Calculated properties

lanthanum nickel manganite (La2NiMnO6) (P21/c) by HSE06 -> net moment 0.50 μB per atom [measured: saturation moment per atom 0.496 μB (double perovskite, ceramic, low temperature)]
Ca2Tb3Si3 (P63/mcm) by PBEsol (remark: 4f moments left out) -> net moment 0.03 μB per atom
LiMn2H4 (Fd-3m) by r2SCAN -> net moment 0.76 μB per atom
Ag2BrCl (P3m1) by HSE06 -> net moment 0.00 μB per atom
Rb2Mn2Pd3Br12 (P21/m) by r²SCAN+U+rVV10 -> net moment 0.00 μB per atom
PbScO2F (Cmcm) by r²SCAN+rVV10 -> net moment 0.00 μB per atom
WMoO6 (Pc) by r²SCAN+U -> net moment 0.00 μB per atom
tin disulfide (SnS2) (I-42d) by r2SCAN -> net moment 0.00 μB per atom